DFT results

Crystal & Symmetry & System & Functional & Result \\
\hline
C15 NbCo2 & Fd-3m & Hf substituting for Nb, 1 in 8 & PBEsol & average DOS within approximately ±0.4 eV of the Fermi level 1.477 states/eV per atom; spin polarisation in the vicinity of the Fermi level -4.49 %; net spin magnetic moment per cell 2.731 Bohr magnetons; maximum atom-resolved spin moment 0.187 Bohr magnetons \\
MgLa$_2$Pd$_3$As$_4$ & C222 & Pd-site Cu (4-fold site), 1 in every 9 substituted & r2SCAN+rVV10+SOC & average DOS within approximately ±0.4 eV of the Fermi level 0.280 states/eV per atom \\
Pd3Ge4 & R-3m & Zn substituting for Pd (next to 7 Ge and 1 Pd), 1 in 12 & HSE06 & average DOS within approximately ±0.4 eV of the Fermi level 0.314 states/eV per atom \\
Ir4Cu & I4/m & Ag substituting for Ir, 25% Ag & WC & average DOS within approximately ±0.4 eV of the Fermi level 0.991 states/eV per atom \\